Simulation summary

rVV10 predicts that HfTiSnS6 (space group R3) (remark: without LO-TO splitting) has a highest-frequency Γ mode without LO–TO splitting of 323 cm^-1. HSE06 hybrid DFT gives MgAgZn (space group Imma) (remark: without LO-TO splitting) a highest-frequency Γ mode without LO–TO splitting of 263 cm^-1. DFT (PBEsol) gives Fe$_{2}$CoIr$_{6}$ (space group P$\bar{3}$1m) (+1.5% biaxial strain parallel to (0001)) (remark: without LO-TO splitting) a highest-frequency Γ mode without LO–TO splitting of 288 cm^-1. PET-MAD-S 1.6 (machine-learned potential) predicts that In2Se (space group R-3m) (remark: without LO-TO splitting) has a highest-frequency Γ mode without LO–TO splitting of 144 cm^-1. PET-OMat-S (machine-learned potential) predicts that PtZn2Ge (space group P63/mmc) (remark: without LO-TO splitting) has a highest-frequency Γ mode without LO–TO splitting of 207 cm^-1. r2SCAN meta-GGA predicts that LaYRu$_{2}$Co$_{2}$B$_{4}$ (space group C222) (uniaxial strain ε = +1.5% along [100]) (remark: without LO-TO splitting) has a highest-frequency Γ mode without LO–TO splitting of 724 cm^-1. HISS predicts that BaSrCa$_{2}$P$_{2}$O (space group I4mm) (uniaxial strain ε = +0.5% along [001]) (remark: without LO-TO splitting) has a highest-frequency Γ mode without LO–TO splitting of 400 cm^-1. DFT (PBEsol) gives GaBNP (space group P3m1) (remark: without LO-TO splitting) a highest-frequency Γ mode without LO–TO splitting of 1028 cm^-1. MACE-MPA-0 (machine-learned potential) predicts that MgCdZn$_{3}$S$_{5}$ (space group R3m) (remark: without LO-TO splitting) has a highest-frequency Γ mode without LO–TO splitting of 356 cm^-1. MACE-MPA-0 (machine-learned potential) gives Ag$_{2}$AuTlTiSe$_{4}$ (space group P$\bar{4}$2m) (remark: without LO-TO splitting) a highest-frequency Γ mode without LO–TO splitting of 265 cm^-1. HISS predicts that CsScS$_{2}$ (space group P6$_{3}$/mmc) (uniaxial strain ε = -1.5% along [1$\bar{1}$00]) (remark: without LO-TO splitting) has a highest-frequency Γ mode without LO–TO splitting of 389 cm^-1. EAM (force field) gives TiAg$_{3}$ (space group P6$_{3}$/mmc) (-2% biaxial strain parallel to (0001)) (remark: without LO-TO splitting) a highest-frequency Γ mode without LO–TO splitting of 244 cm^-1.